Calculated properties

At the GFN1-xTB (tight binding) level, tetragonal Ga<sub>3</sub>BP<sub>4</sub> (I-42m) (Fmm2 order) shows a total energy with respect to the P-4m2-ordered phase of -34.83 meV atom⁻¹. At the r²SCAN level, orthorhombic ordered Si<sub>0.5</sub>Ge<sub>0.5</sub> (Pnnm) shows a V/N of 21.3 Å^3/atom. According to GGA-PBEsol, Zr3GeP (Cmcm) has a K<sub>0</sub> of 121 GPa. According to AK13, CsScS2 (R-3m) has a theoretical direct gap E<sub>g</sub>,dir of 3.109 eV. At the HSE06+D3(BJ) level, C26H16O2 (P2/c) shows a theoretical direct gap E<sub>g</sub>,dir of 3.348 eV. At the GGA-PBEsol level, MnPt2Co3 (C2/m) (-0.75% uniaxial strain along [010]) shows a magnetic moment per atom of 1.38 Bohr magnetons per atom. According to r²SCAN, Pb6SSeTe4 (Cm) ((100) plane strained biaxially by -2%) has a strain energy per atom of 8.226 meV atom⁻¹ and an average in-plane stress (σ<sub>xx</sub> + σ<sub>yy</sub>)/2 (tensile > 0) of -2.147 GPa. According to GGA-PBEsol, hexagonal titanium nitride (TiN) (P-6m2) (on the lattice of MoN) has a theoretical bandgap energy of 0.00 eV. Experimentally, unstrained TiN (rock-salt (B1), Fm-3m) has a band gap of 0 eV (a metal, no gap). At the HSE level, monoclinic Pb<sub>7</sub>SnS<sub>6</sub>Se<sub>2</sub> (C2/m) (-0.5% biaxial strain in the (100) plane) shows an a of 14.14 angstrom, a cell length b of 4.218 angstrom, a unit-cell edge length c of 14.62 angstrom, a crystal density of 7.420 g/cm^3, a mean distance to the closest neighbouring atom of 2.962 angstrom and a shortest center-to-vertex distance in the Se coordination polyhedron of 3.036 angstrom. According to PET-OMat-S (machine-learned potential), monoclinic ordered Cd<sub>0.25</sub>Hg<sub>0.25</sub>Zn<sub>0.5</sub>Te (Pm) (+1.2% biaxial strain in the (001) plane) has a strain energy per atom of 1.976 meV atom⁻¹ and an average in-plane stress (σ<sub>xx</sub> + σ<sub>yy</sub>)/2 (tensile > 0) of 0.798 GPa. According to DFT-LDA, rhombohedral Y<sub>2</sub>ScAlO<sub>6</sub> (R-3) (+1.6% uniaxial strain along [0001], other dimensions held) has a theoretical direct gap E<sub>g</sub>,dir of 4.450 eV. At the GGA-PBEsol level, Li2SiSO6 (R3) shows a directional harmonic mean hole mass ⟨1/m<sub>h</sub>*⟩⁻¹ of 3.333 m_0, a Voigt–Reuss–Hill shear modulus of 67.59 GPa, an E<sub>Hill</sub> of 169.6 GPa, an elastic tensor component C<sub>11</sub> of 393.1 GPa and an elastic tensor component C<sub>12</sub> of 119.4 GPa.